DFT results

crystal & symmetry & theory & result \\
\hline
Y7B & R-3m & r2SCAN & D$_{calc}$ 4.26 g/cm^3; decomposition energy ΔE$_{d}$ (compound minus competing phases) 149 meV per atom; cohesive energy 4.35 eV atom⁻¹; DOS at the Fermi level 0.84 per eV per atom \\
orthorhombic Ra$_{2}$RhO$_{5}$ & Pnma, orthorhombic & r2SCAN & net spin moment 0.00 μ_B/atom \\
CNCl & Pmmn & HSE06 & theoretical VBM–CBM gap 7.14 eV \\
orthorhombic Fe$_{13}$Pt$_{3}$ & Amm2, orthorhombic & r2SCAN & ΔH$_{f}$ -0.14 eV atom⁻¹ \\